{"formula": "La8O4Se3S5", "sg": "P1, no. 1", "xc": "PBEsol+D3(BJ)", "remark": "doubtful: it includes the strain energy of another functional's geometry", "formation energy referenced to the P21/c phases of La2OSe2 and La2OS2 [meV/atom]": 10.29}